First-principles data

Hg3Te5Zn2 (I-4m2), in the unit cell of Cd2Hg3Te5 by GGA-PBEsol => C44 22.40 GPa, Poisson's ratio from the Hill-averaged bulk and shear moduli 0.262, longitudinal acoustic velocity (polycrystalline average) 2.797 km/s, isotropic aggregate V_S 1.589 km/s, Debye temperature (elastic) 161.6 K
AuSeTl (P4/nmm) by r2SCAN+rVV10 => C44 5.43 GPa, Poisson's ratio from the Hill-averaged bulk and shear moduli 0.404
C4In4Si (P63mc) by SevenNet-l3i5 (machine-learned potential) => C44 48.74 GPa, Poisson's ratio from the Hill-averaged bulk and shear moduli 0.303, longitudinal acoustic velocity (polycrystalline average) 5.484 km/s, isotropic aggregate V_S 2.918 km/s, Debye temperature (elastic) 388.3 K
Ag4CoCu3 (P3m1) by MACE-MPA-0 (machine-learned potential) => C44 27.95 GPa, Poisson's ratio from the Hill-averaged bulk and shear moduli 0.350, longitudinal acoustic velocity (polycrystalline average) 4.041 km/s, isotropic aggregate V_S 1.940 km/s, Debye temperature (elastic) 262.7 K
Hg3MgSTe3 (R3m) by r²SCAN => C44 10.84 GPa, Poisson's ratio from the Hill-averaged bulk and shear moduli 0.363, longitudinal acoustic velocity (polycrystalline average) 2.979 km/s, isotropic aggregate V_S 1.381 km/s, Debye temperature (elastic) 144.9 K
AlFeGe (I4mm) by PET-OMat-S (machine-learned potential) => C44 103.5 GPa, Poisson's ratio from the Hill-averaged bulk and shear moduli 0.268, longitudinal acoustic velocity (polycrystalline average) 5.933 km/s, isotropic aggregate V_S 3.342 km/s, Debye temperature (elastic) 466.2 K
Au14MnSn (P4/mmm) by MACE-MPA-0 (machine-learned potential) => C44 23.72 GPa, Poisson's ratio from the Hill-averaged bulk and shear moduli 0.438, longitudinal acoustic velocity (polycrystalline average) 2.917 km/s, isotropic aggregate V_S 0.972 km/s, Debye temperature (elastic) 124.9 K
CoCu3Mg4 (P4/mmm) by SevenNet-0 (machine-learned potential) => C44 45.47 GPa, Poisson's ratio from the Hill-averaged bulk and shear moduli 0.338, longitudinal acoustic velocity (polycrystalline average) 4.855 km/s, isotropic aggregate V_S 2.401 km/s, Debye temperature (elastic) 324.3 K